Simulation summary

r2SCAN gives rhombohedral GaNb<sub>3</sub>(PO<sub>4</sub>)<sub>6</sub> in R3, #146 a B/G ratio of 1.59, a longitudinal sound velocity of 6.26 km/s, a shear wave velocity of 3.66 km/s, a Debye sound velocity v<sub>D</sub> of 4.06 km/s, a Debye temperature of 502 K and a minimum lattice thermal conductivity κ<sub>min</sub> of 1.3 W/mK.
As measured, Tb3CuSiSe7 (P63) has a density of 6.595 g/cm³ (hexagonal, calculated from X-ray cell). r2SCAN predicts that hexagonal Tb<sub>3</sub>CuSiSe<sub>7</sub> in P6<sub>3</sub>, #173 (remark: 4f levels left out) has an E above hull of 0.0 meV/atom and a ρ of 6.70 g/cm^3.
r2SCAN+rVV10 gives trigonal KSrLaBr<sub>6</sub> in P-31c, #163 an electron occupation of the 3p subshell per potassium atom of 6.0, a band center ε_3p − E<sub>VBM</sub> of occupied K states of -11.58 eV, an electron occupation of the 5d subshell per lanthanum atom of 1.6, an electron occupation of the 4f subshell per lanthanum atom of 0.2, a band center ε_4f − E<sub>VBM</sub> of occupied La states of -0.59 eV and an electron occupation of the 4p subshell per bromine atom of 5.6.
r2SCAN predicts that AgCuO2 in I4122 has a nearest-neighbour Cu–O distance of 1.92 Å and a nearest-neighbour Ag–O distance of 2.15 Å.
r2SCAN gives monoclinic FeCo<sub>5</sub>Ir<sub>6</sub> in P2/m, #10 an electron occupation of the 3d subshell per iron atom of 6.5, an iron 3d band centre (filled states only, Fermi level at zero) of -3.52 eV, an electron occupation of the 3d subshell per cobalt atom of 7.6, a cobalt 3d band centre (filled states only, Fermi level at zero) of -2.97 eV, an electron occupation of the 5d subshell per iridium atom of 8.0 and an iridium 5d band centre (filled states only, Fermi level at zero) of -3.48 eV.
r2SCAN+U+rVV10 gives Cu₅IrCl₁₂ in C2/m a plasma frequency of 0.52 eV, a v<sub>F</sub>,rms of 1.03 ×10⁵ m/s, a resistivity–mean free path product (ρλ) of 197 ×10⁻¹⁶ Ω m², a minimum unscreened plasma frequency of 0.22 eV, a largest principal plasma frequency of 0.80 eV and a product of resistivity and electron mean free path along the most favourable axis of 90.6 ×10⁻¹⁶ Ω m².
r2SCAN + spin-orbit coupling predicts that tetragonal NaPb in I4<sub>1</sub>/acd, #142 has a valence-band spin splitting of 0.00 meV, an α (VB spin splitting) of 0.00 eV Å, a conduction-band spin splitting of 0.00 meV and a linear spin-splitting coefficient of the conduction band of 0.00 eV Å.
r2SCAN+U gives monoclinic Cs<sub>2</sub>Li<sub>2</sub>PuO<sub>4</sub> in C2/m, #12 a nearest-neighbour Li–O distance of 1.99 Å, a nearest-neighbour Pu–O distance of 2.22 Å and a nearest-neighbour Cs–O distance of 3.06 Å.
r2SCAN predicts that tetragonal CaRuSb in P4/nmm, #129 has a shear modulus of 40.3 GPa, a Young's modulus (Y) of 102 GPa, a Poisson coefficient of 0.27, a ρ of 6.34 g/cm^3, a bulk modulus B of 72.0 GPa and an A^U of 1.0.
r2SCAN+rVV10 predicts that triclinic C<sub>8</sub>H<sub>6</sub>BrN in P-1, #2 has a nearest-neighbour C–H distance of 1.08 Å, a nearest-neighbour C–N distance of 1.16 Å, a C–C nearest-neighbor distance of 1.38 Å and a nearest-neighbour C–Br distance of 1.89 Å.
r2SCAN gives monoclinic K<sub>3</sub>Sn(HF<sub>2</sub>)F<sub>6</sub> in C2/c, #15 an EFG V<sub>zz</sub> (Sn) of 2.09 ×10²¹ V/m², a quadrupole asymmetry parameter for tin of 0.54, an EFG V<sub>zz</sub> (H) of 0.79 ×10²¹ V/m², a quadrupole asymmetry parameter for hydrogen of 0.27, a magnitude of the H quadrupole coupling constant of 0.054 MHz and a max. NQR freq. (H) of 0.044 MHz.
r2SCAN+rVV10 predicts that rhombohedral Tl<sub>3</sub>Sc<sub>3</sub>PaS<sub>8</sub> in R-3m, #166 has a mean atoms-in-molecules (AIM) charge on Tl of 0.63 e, a mean atoms-in-molecules (AIM) charge on Sc of 1.87 e, a mean atoms-in-molecules (AIM) charge on Pa of 2.22 e and a mean atoms-in-molecules (AIM) charge on S of -1.21 e.
r2SCAN shifted to the HSE06 gap predicts that tetragonal SrMgF<sub>4</sub> in I4<sub>1</sub>/a, #88 has a refractive index n (λ → ∞) of 1.42, a high-frequency relative permittivity of 2.00, a n at 589 nm of 1.42, a long-wavelength refractive-index anisotropy of 0.002, a birefringence value (Δn) at λ = 589 nm of 0.002 and a V<sub>d</sub> of 110.
r2SCAN gives the 121Sb Mössbauer parameters of monoclinic K<sub>3</sub>Hg<sub>2</sub>SbO<sub>6</sub> in C2/m, #12 a Sb isomer shift relative to InSb of 6.83 mm/s, a Sb quadrupole coupling constant of 8.89 mm/s, an EFG V<sub>zz</sub> (Sb) of -20.3 ×10²¹ V/m² and a quadrupole asymmetry parameter for antimony of 0.03.
r2SCAN gives monoclinic K<sub>2</sub>Pt(NO<sub>2</sub>)<sub>4</sub>Br<sub>2</sub> in P2<sub>1</sub>/c, #14 a mean K Bader volume of 20.0 Å³, a mean Pt Bader volume of 14.9 Å³, a mean N Bader volume of 7.4 Å³, a mean Br Bader volume of 35.5 Å³ and a mean O Bader volume of 15.8 Å³.
r2SCAN+U+rVV10 gives monoclinic RbAgCoBr<sub>4</sub> in P2<sub>1</sub>/m, #11 a formation energy from the elements of -0.97 eV per atom.
r2SCAN+rVV10 predicts that monoclinic Nb<sub>3</sub>Se<sub>5</sub>Cl<sub>7</sub> in P2<sub>1</sub>/m, #11 has an elastic stiffness constant C<sub>11</sub> of 19.5 GPa, an elastic stiffness constant C<sub>12</sub> of 10.7 GPa, an elastic stiffness constant C<sub>13</sub> of 12.7 GPa, an elastic stiffness constant C<sub>22</sub> of 87.8 GPa, an elastic stiffness constant C<sub>23</sub> of 12.6 GPa and an elastic stiffness constant C<sub>33</sub> of 28.5 GPa.
r2SCAN+rVV10 gives C8H14INO2Si in P21 an electron occupation of the 2p subshell per nitrogen atom of 2.5, a band center ε_2p − E<sub>VBM</sub> of occupied N states of -5.30 eV, an electron occupation of the 1s subshell per hydrogen atom of 0.6, a band center ε_1s − E<sub>VBM</sub> of occupied H states of -5.22 eV, an electron occupation of the 3p subshell per silicon atom of 1.3 and a band center ε_3p − E<sub>VBM</sub> of occupied Si states of -4.04 eV.
r2SCAN+U gives monoclinic Mg<sub>2</sub>Fe<sub>7</sub>O<sub>12</sub> in C2/c, #15 an electron m* (∥ b) of 5.6 m₀, an electron effective mass m<sub>e</sub>* at 8° to [10−1] of 9.4 m₀ and an electron effective mass m<sub>e</sub>* at 19° to [101] of 13 m₀.
r2SCAN gives the 99Ru Mössbauer parameters of orthorhombic La<sub>3</sub>Ru<sub>4</sub>Si<sub>12</sub> in Cmce, #64 a ⟨δ⟩ relative to Ru metal of -0.34 mm/s.
r2SCAN predicts that tetragonal NbRu<sub>4</sub>Sn<sub>3</sub> in I4/mmm, #139 has a mean atomic spin moment of ruthenium including its induced spin density of 0.23 Bohr magnetons.
r2SCAN shifted to the HSE06 gap + spin-orbit coupling predicts that monoclinic BiBr<sub>2</sub>Cl in C2/m, #12 has a photon energy hν at the 1 per micron onset of direct absorption of 2.79 eV, a computed offset of the absorption onset above the band gap of 0.09 eV, a photon energy hν at the 10 per micron onset of direct absorption of 3.05 eV, a linear absorption coefficient (direct transitions, 589 nm) of 0.00 per μm and an ideal solar conversion efficiency of a 0.5 micron thick PV cell without phonon-assisted absorption of 6.8 %.
r2SCAN predicts that cubic ScCoPdSn in F-43m, #216 has a computed SOC-corrected band gap of 0.00 eV.
r2SCAN gives tetragonal La<sub>2</sub>MgIr<sub>3</sub>Al<sub>4</sub> in P-4m2, #115 a Re(ε) at 633 nm of -2.2 and an imaginary part of the dielectric function at 633 nm of 18.